Formula  Symmetry  System  Functional  Remark  Result
MgZnGe2O6  R3  +2.4% uniaxial strain along [11-20]  PBEsol  -  mean electron mass 0.27 electron masses
Ta2S5  Pmm2  -  MACE-MPA-0 (machine-learned potential)  -  energy of formation -0.60 eV per atom
ordered Hf0.4Ti0.6N  #139  +1.2% uniaxial strain parallel to [001]  PBE  -  mean transverse strain -0.204 %
MnPtTe2 (manganese platinum telluride)  #44  -  PET-OMat-S (machine-learned potential)  -  volume 22.3 Å³ per atom
ordered In0.25Ga0.375Al0.375N  #6  Pm ordering, 43% unlike pairs  PET-OMat-S (machine-learned potential)  -  volume 12.3 Å³ per atom
ordered Hf0.5Ti0.5VO4  #35  -1% (010) biaxial strain  r2SCAN  -  volume 10.4 Å³ per atom
Al3PAsSb  #44  cell parameters taken from Ga3PAsSb  PET-MAD-S 1.6+D3(BJ) (machine-learned potential)  -  bulk modulus 70 GPa
Ag (elemental silver)  #225  -  rSCAN  -  density of states within about 0.2 eV of the Fermi level 0.258 states/eV per atom; mean Fermi velocity 14.68 10⁵ m/s
Li4BiH4  I4/m  -  PET-OMat-S (machine-learned potential)  doubtful: it relaxed to a cell whose proportions differ from the given one's by over 8%; without LO-TO splitting  top optical phonon 1213 cm⁻¹
MoSiC2  #156  -  LDA  doubtful: it includes the strain energy of another functional's geometry  energy of formation 0.22 eV per atom
wurtzite-derived β-copper(I) gallium oxide  -  -  LDA  -  energy relative to the P3m1 structure -133.6 meV/atom
ordered W0.4Mo0.6  #12  [100] axis strained by +1.5%, remaining dimensions unchanged  r2SCAN  -  density of states within about 0.2 eV of the Fermi level 0.508 states/eV per atom; energy relative to the unstrained cell 5.101 meV/atom; uniaxial stress, positive in tension 7.162 GPa
Sc2AlN3 (scandium aluminum nitride)  #12  -1.5% uniaxial strain parallel to [100]  PBE  -  mean electron mass 0.28 electron masses
PbBr2 (lead dibromide)  -  nanosheet  PBE0@PBE  -  calculated smallest direct gap 4.801 eV
Rb2SnCl6 (rubidium hexachlorostannate(IV))  #225  at 1 gigapascals  GLLB-SC  -  mean electron mass 0.51 electron masses
Cd3GaN  Pm-3m  -  RPBE  -  Poisson's ratio (Hill average) 0.389; longitudinal speed of sound in a polycrystal 3.334 km/s; transverse speed of sound in a polycrystal 1.421 km/s; elastic Debye temperature 173.5 K
TaVO5  Pm  at 4.5 GPa  r2SCAN  -  calculated smallest direct gap 1.673 eV
PtTiSi  F-43m  -  PBEsol  -  net moment 0.07 μB per atom
Ru4Rh2CoCuAl8  #65  -  PBEsol  -  energy of formation -0.73 eV per atom
Ge7Si  P3m1  +1% biaxial strain in the (0001) plane, other dimensions held  PBE  -  mean distance to the nearest neighbour 2.480 Å; shortest distance from Ge to its first shell of neighbours 2.431 Å; longest distance from Ge to its first shell of neighbours 2.523 Å
TaMnB4 (tantalum manganese boride)  #47  -  PBE  -  energy of formation -0.44 eV per atom
HfTi2GeO8  #47  -  PBE  -  volume 11.0 Å³ per atom
NaAs (sodium arsenide)  #123  -  PET-MAD-S 1.6 (machine-learned potential)  -  volume 20.0 Å³ per atom
NbW2MoS8 (niobium tungsten molybdenum sulfide)  #25  +2% (010) biaxial strain  PBE+D3(BJ)  -  longest distance from S to its first shell of neighbours 2.469 Å; strain normal to the (010) plane -0.491 %
ordered Ba0.5Sr0.5TiO3  #123  +1% uniaxial strain parallel to [001]  rigid-ion Morse (force field)  -  volume 12.5 Å³ per atom
RuCo2Pd2Si10  I4mm  at 12 GPa  PBE  -  density of states within about 0.4 eV of the Fermi level 0.272 states/eV per atom
ordered InGa0.5Al0.5O3  #146  +4.5% shear, axes [11-20] and [1-100]  SevenNet-0 (machine-learned potential)  -  energy relative to the unstrained cell 5.421 meV/atom; shear stress 3.446 GPa
ordered Ga0.5Al0.5N  #156  -  PBEsol  -  volume 10.9 Å³ per atom
YSc2InN4  Pmm2  +0.8% biaxial strain in the (001) plane  PBEsol  -  volume 12.6 Å³ per atom
L12 MnPt3  -  at 3 gigapascals  r2SCAN  without LO-TO splitting  top optical phonon 218 cm⁻¹
intermetallic Fe2Co3Ag3  #99  +1.5% uniaxial strain parallel to [001]  PET-OMat-S (machine-learned potential)  -  volume 13.9 Å³ per atom
Al3AsSb2  #156  -2% (10-10) biaxial strain  PBEsol  -  volume 26.4 Å³ per atom